First-principles data

LDA run on Ca₂CdO₃ (P3̄m1), (101̄0) surface plane, 11.7-Å-thick slab finished: ionisation energy = 3.77 eV
r2SCAN run on potassium hexafluorouranate(IV) (K₂UF₆) (P6̄2m), (101̄0) surface plane, 22.7-Å-thick slab finished: ionisation energy = 3.80 eV
PBEsol run on Cd₄MgS₃Te₂ (I4̄m2), (100) surface plane, 4.3-Å-thick slab finished: ionisation energy = 5.45 eV
HSE06 run on LaIrCoO6 (P312), (11-20) surface, 5.0 Å film (remark: doubtful) finished: ionisation energy = 7.37 eV
mTASK run on MoN₃Y (Pmc2₁), (010) surface plane, 11.8-Å-thick slab finished: ionisation energy = 4.69 eV
r2SCAN+D4 run on AsGa₄N₂P (Cm), (010) surface plane, 5.3-Å-thick slab finished: ionisation energy = 5.44 eV
HSE06+D3 run on Mo2S2SeTe (C2/m), sheet, 1 layer (remark: doubtful) finished: ionisation energy = 5.42 eV
PBEsol+D3(BJ) run on strontium tellurate (SrTeO₄) (P2/c), (010) surface plane, 12.1-Å-thick slab finished: ionisation energy = 5.38 eV
HISS+SOC run on Br₆CdInTl, (112̄0)-cut slab, ~10 Å thick, outermost Br replaced by I finished: ionisation energy = 7.23 eV
r2SCAN run on GeSe₂Sn (P2₁/c), two-dimensional crystal, 2-layer finished: ionisation energy = 4.82 eV
PBEsol run on LaLuO3 (P3m1), (11-20) surface, 5.6 Å film finished: ionisation energy = 3.95 eV
HSE06 run on InCuGa2O4 (P-6m2), (11-20) surface, 4.5 Å film finished: ionisation energy = 4.98 eV
BLYP run on AuGaTe₃ (P1̄), (010) surface plane, 19.2-Å-thick slab finished: ionisation energy = 4.31 eV
HSE03+SOC run on Cs₂PbS₄Zn₂ (C2/m), (010) surface plane, 6.1-Å-thick slab finished: ionisation energy = 3.43 eV
PBEsol run on Se₆Sn₂Te, neutral tellurium-on-tin antisite (TeSn) in a sheet, calculated in a cell of 27 atoms finished: ionisation energy = 5.58 eV
PBEsol run on SiSn (P4₃22), (110) surface plane, slab thickness 8.5 Å, H-passivated finished: ionisation energy = 4.58 eV